PBEsol predicts that P replacing Se in ordered MgSe₀.₂₅Te₀.₇₅ in P-4m2 (substituted fraction x = 1/4) has a substitutional energy of 2.70 eV.

PBE predicts that Y replacing Ba in BaSb₂O₆ in P-31m (substituted fraction x = 1/6) has a substitutional energy of 0.83 eV.

r²SCAN+rVV10 gives Cd replacing Cu in CuInS₂ in P6₃/mmc (substituted fraction x = 1/8) (remark: doubtful: it includes the strain energy of another functional's geometry) a substitutional energy of 0.72 eV.

PBEsol gives Se replacing Sb (next to 1 Al and 3 In) in In₂AlAsSb₂ in P3m1 (substituted fraction x = 1/8) a substitutional energy of -0.49 eV.

PBE gives Pt substituting for Ni in Ni in Fm-3m (1 in 27) a substitutional energy of -0.16 eV.

SevenNet-l3i5 (machine-learned potential) predicts that S replacing N in cubic ZrN (substituted fraction x = 1/16) has a substitutional energy of 1.57 eV.

PBE predicts that Si replacing Al (next to 3 Rh) in CoRhAl₆ in P-6m2 (substituted fraction x = 1/24) has a substitutional energy of 0.68 eV.

PBE gives Cd replacing In in ordered In₀.₅Al₀.₅O in P6₃/mmc (substituted fraction x = 1/8) (remark: doubtful: it includes the strain energy of another functional's geometry) a substitutional energy of 0.43 eV.

PBE predicts that Zn replacing Al in AlCu in R-3m (substituted fraction x = 1/16) has a substitutional energy of 0.19 eV.

SCAN predicts that Si substituting for Sb (site 1 of 5) in Ga4AlSb5 in Cm (1 in 15) (remark: doubtful: it includes the strain energy of another functional's geometry) has a substitutional energy of 0.69 eV.

PBEsol predicts that Cd replacing Zn (site 5 of 5) in ZnS in Cm (substituted fraction x = 1/15) has a substitutional energy of 0.52 eV.

PET-OMAD-S+D3(BJ) (machine-learned potential) predicts that As replacing S in Ga₂CS in R3m (substituted fraction x = 1/7) has a substitutional energy of 1.65 eV.